We ran PBEsol on Al₂GeN₄Zn [I4̄2m] (remark: doubtful: two programs disagree under PBEsol) and found that its c-axis lattice thermal conductivity at 300 K is 67.30 W m-1 K-1.
When BeGa2SiN4 [I-42m] is calculated with PBEsol (remark: doubtful: two programs disagree under PBEsol), the c-axis lattice thermal conductivity at 300 K is 83.37 W m-1 K-1.